First-principles data

vdW-DF-C09 gives the (100) SrAg2Si2 surface (space group I4/mmm) (8.8 Å thick film) a work function Φ of 3.6 eV.
r²SCAN predicts that the (001) NbWTi2O8 surface (space group Immm) (3.4 Å thick film) has a work function Φ of 4.9 eV.
PBEsol predicts that an antimony dopant on a sulfur site (Sb(S)) in a sheet of Nb2CS2 (doped with 25% antimony) (remark: doubtful) has a work function Φ of 5.6 eV.
PBE predicts that the (100) α-ZrSi surface (space group Pnma) (10.4 Å thick film) has a work function Φ of 2.7 eV.
PBEsol predicts that a (100) film of Au5Ag (about 14 Å thick ({111} on the underlying cubic axes)) has a work function Φ of 5.0 eV.
PBE predicts that the (0001) Pt2Ni surface (space group P-3m1) (12.9 Å thick film) has a work function Φ of 5.4 eV.
vdW-DF-C09 gives a (001)-oriented slab of MgHg2 (thickness ≈ 14 Å, indices referred to the ordered cell, Cd substituted for the outermost Hg) a work function Φ of 3.7 eV.
PBEsol predicts that the (11-20) surface of SrZrO2 (space group R3m) (3.6 Å film) has a work function Φ of 2.5 eV.
WC predicts that the (001) CoNiAl2 surface (space group P21) (13.7 Å thick film) has a work function Φ of 4.3 eV.
LDA predicts that the (11-20) surface of α-NiS (space group P63/mmc) (5.1 Å film) has a work function Φ of 5.4 eV.
PBE+D3(BJ) gives the (10-10) CuBi surface (space group P63/mmc) (15.0 Å thick film) a work function Φ of 4.0 eV.
PBE gives the (11-20) RuPdSi4 surface (space group R-3m) (4.0 Å thick film) a work function Φ of 4.7 eV.